bare, unpassivated (0001) surface of the α polymorph of Al2O3, C atom (bonded to H and 2 C; one of 4 alike) of intact adsorbed benzotriazole, surface coverage 0.73 nm⁻²; PBEsol ΔSCF on r2SCAN+rVV10 geometries (remark: not checked against measurements; less sure, as electrons probably drifted into a level that the hole pulls down); core-level C 1s binding-energy shift (relative to C bonded to H and 2 C in gaseous benzotriazole, a mean over 4 such atoms): -0.44 eV
α-cristobalite SiO2(101) slab with single (Q3) silanols at a coverage of 4.9 nm⁻², C atom (in a molecule with no bond to the surface; bonded to H, 2 C and Zr; one of 5 alike) of intact adsorbed ZrCp(NMe2)3, surface coverage 0.61 nm⁻²; r2SCAN ΔSCF on r2SCAN+rVV10 geometries (remark: not checked against measurements; at best metastable, as a reacted form is lower); core-level C 1s binding-energy shift (relative to C bonded to H, 2 C and Zr in gaseous ZrCp(NMe2)3): 0.43 eV; initial-state part of the C 1s shift (relative to C bonded to H, 2 C and Zr in gaseous ZrCp(NMe2)3): 1.00 eV; final-state (screening) part of the C 1s shift (relative to C bonded to H, 2 C and Zr in gaseous ZrCp(NMe2)3): -0.57 eV
Pt(111)-(2×2) with 0.25 ML of O in fcc sites, C atom (in C10H9Ru; bonded to 2 C and Ru, and to Pt of the surface) of the adsorbed product of the step RuCp2 → C10H9Ru* + H* (RuCp2 dissociates at a C-H bond of a ring), surface coverage 0.94 nm⁻²; PBEsol ΔSCF on r2SCAN+rVV10 geometries (remark: not checked against measurements; the program warned about the relaxation's electronic state; the product may have lower forms); core-level C 1s binding-energy shift (relative to C bonded to H, 2 C and Ru in gaseous RuCp2, after adding the adsorbate-free surface's work function): 0.12 eV
OH/H-terminated Si(100)-(2×1) (one of each per dimer, all OH on the same side of the dimer row), C atom (in C16H41HfN4; bonded to 3 H and C; one of 8 alike) of reacted Hf(NEt2)4 (turned into C16H41HfN4 (with H from the slab, on O)), surface coverage 0.42 nm⁻²; HSE06 ΔSCF on r2SCAN+rVV10 geometries (remark: not checked against measurements; the surface is metastable, as it has a lower form; other products may be lower); core-level C 1s binding-energy shift (relative to C bonded to 3 H and C in gaseous Hf(NEt2)4): -0.42 eV